Computed values

r²SCAN+rVV10 gives monoclinic (P21/c) Hf0.5Zr0.5O2 (clamped to the polar phase's (011) plane at -1% biaxial strain, in its own lowest orientation, one quasi-random Hf16Zr16O64 cell) a mean bond length at Hf sites of 2.131 angstrom and a mean bond length at Zr sites of 2.144 angstrom.